First-principles data

| Crystal | System | Functional | Remark | Result |
|---|---|---|---|---|
| amorphous In-Zn oxide (In:Zn = 1:1) | O atom (bonded to 2 In and 2 Zn; 3.93 Å from the defect) at an O vacancy with one H 2.0 Å away (charge -1; as H on metal; the missing O was bonded to 3 In and 1 Zn; the metals nearest to the vacant site are Zn at 1.5 Å, In at 2.0 Å, In at 2.3 Å, In at 2.8 Å and In at 3.0 Å) | DFT-r2SCAN | such values missed their lab check; a learned potential made the glass; it may ionize in a larger cell; metals trap two of the electrons, and in HSE06 such forms are almost never as stable as charge +1 | quadrupole coupling C_Q of ¹⁷O 2.70 MHz; field-gradient asymmetry η 0.63 |
| amorphous gallium-zinc oxide (1:2 Ga:Zn) | O atom (bonded to 1 Ga and 2 Zn at 1.84 to 1.95 Å), pristine, quenched model 7 | DFT-r2SCAN | such values missed their lab check; a learned potential made the glass | quadrupole coupling C_Q of ¹⁷O 4.16 MHz; field-gradient asymmetry η 0.80 |
| non-crystalline In–Ga–Zn oxide with [In]:[Ga]:[Zn] = 2:1:3 | O atom (bonded to 2 Ga and 1 Zn at 1.82 to 2.01 Å), pristine, quenched model 3 | DFT-r2SCAN | such values missed their lab check; a learned potential made the glass | quadrupole coupling C_Q of ¹⁷O 5.51 MHz; field-gradient asymmetry η 0.39 |
| amorphous gallium-zinc oxide (2:1 Ga:Zn) | O atom (bonded to 2 Ga and 2 Zn at 1.85 to 2.23 Å), pristine, quenched model 3 | HSE06 on r²SCAN geometries | such values missed their lab check; a learned potential made the glass | quadrupole coupling C_Q of ¹⁷O -4.09 MHz |
| amorphous indium-gallium oxide (3:1 In:Ga) | O atom (bonded to 4 In at 2.15 to 2.23 Å), pristine, quenched model 7 | HSE06 on r²SCAN geometries | such values missed their lab check; a learned potential made the glass | quadrupole coupling C_Q of ¹⁷O -2.26 MHz |
| amorphous indium-zinc oxide (1:3 In:Zn) | O atom (bonded to 2 In and 2 Zn; 2.62 Å from the defect) at an O vacancy with one H 3.0 Å away (charge -1; as H on metal; the missing O was bonded to 1 In and 3 Zn; the metals nearest to the vacant site are Zn at 1.4 Å, Zn at 1.5 Å, In at 2.1 Å, Zn at 2.5 Å and Zn at 3.2 Å) | HSE06 on r²SCAN geometries | such values missed their lab check; a learned potential made the glass; it may ionize in a larger cell; metals trap two of the electrons, and in HSE06 such forms are almost never as stable as charge +1 | quadrupole coupling C_Q of ¹⁷O 3.94 MHz |
| am-Ga₂O₃ | O atom (bonded to 3 Ga; 3.54 Å from the defect) at an O vacancy holding one H (charge -1; as H on metal; the missing O was bonded to 3 Ga; nearest metals Ga at 1.9 Å, Ga at 2.0 Å, Ga at 2.2 Å, Ga at 3.0 Å and Ga at 3.2 Å) | HSE06 on r²SCAN geometries | such values missed their lab check; a learned potential made the glass; metals trap two of the electrons | quadrupole coupling C_Q of ¹⁷O 4.59 MHz |
| amorphous In-Ga-Zn oxide (In:Ga:Zn = 2:1:2) | O atom (bonded to 2 In and 1 Zn; 2.76 Å from the defect) at an O vacancy holding two H (charge +2; as one H on metal and a hydroxyl; the missing O was bonded to 1 In, 1 Ga and 1 Zn; nearest metals Ga at 1.7 Å, In at 2.3 Å, Zn at 2.4 Å, In at 3.3 Å and Zn at 3.4 Å) | LAK on r²SCAN geometries | such values missed their lab check; a learned potential made the glass | quadrupole coupling C_Q of ¹⁷O 4.86 MHz |
| amorphous indium-gallium oxide (1:5 In:Ga) | O atom (bonded to 3 Ga; 2.92 Å from the defect) at an O vacancy holding one H (charge +1; as H on metal; the missing O was bonded to 1 In and 2 Ga; nearest metals Ga at 1.6 Å, In at 2.3 Å, Ga at 2.7 Å, Ga at 2.9 Å and Ga at 3.2 Å) | HSE06 on r²SCAN geometries | such values missed their lab check; a learned potential made the glass; includes a lasting rearrangement of the glass | quadrupole coupling C_Q of ¹⁷O 5.66 MHz |
| non-crystalline In–Ga–Zn oxide with [In]:[Ga]:[Zn] = 2:3:1 | O atom (bonded to 1 In and 2 Ga; to 1 In and 3 Ga without the defect; 2.76 Å from the defect) at interstitial H (charge +1; as a hydroxyl; nearest metals Ga at 2.3 Å, Ga at 2.5 Å, Ga at 2.5 Å, Ga at 2.9 Å and Zn at 3.0 Å) | DFT-r2SCAN | such values missed their lab check; a learned potential made the glass; includes a lasting rearrangement of the glass | quadrupole coupling C_Q of ¹⁷O 5.98 MHz; field-gradient asymmetry η 0.19 |
| amorphous gallium-zinc oxide (1:1 Ga:Zn) | O atom (bonded to 2 Ga and 1 Zn at 1.81 to 1.94 Å), pristine, quenched model 7 | HSE06 on r²SCAN geometries | such values missed their lab check; a learned potential made the glass | quadrupole coupling C_Q of ¹⁷O 5.43 MHz |
| amorphous In-Ga oxide (In:Ga = 1:2) | O atom (bonded to 2 In and 2 Ga; 3.54 Å from the defect) at interstitial H (charge -1; as a hydroxyl; nearest metals Ga at 2.3 Å, Ga at 2.5 Å, In at 2.5 Å, Ga at 2.9 Å and In at 3.0 Å) | HSE06 on r²SCAN geometries | such values missed their lab check; a learned potential made the glass; metals trap two of the electrons, and in HSE06 such forms are almost never as stable as charge +1; includes a lasting rearrangement of the glass | quadrupole coupling C_Q of ¹⁷O -2.16 MHz |